DFT results

We ran HSE06 ΔSCF on r2SCAN geometries on an O atom (neighbours Ga at 1.78 Å (which has 4 O), Ga at 1.88 Å (5 O), Zn at 2.01 Å (4 O); 2.55 Å from the defect) at an O vacancy holding one H (charge -1; as H on metal; the missing O was bonded to 1 Ga and 2 Zn; nearest metals Zn at 1.6 Å, Ga at 1.7 Å, Zn at 2.1 Å, Zn at 2.8 Å and Zn at 3.7 Å) in amorphous InGaZnO4 of low density (5.24 g/cm³) (remark: not checked against measurements; a learned potential made the glass; it may ionize in a larger cell; metals trap two of the electrons, and in HSE06 such forms are almost never as stable as charge +1; without the cell's charged background, about 0.2 eV higher per unit of positive charge) and found that its E_B(O 1s) − ⟨E_B(O 1s, defect-free film)⟩ is -0.93 eV.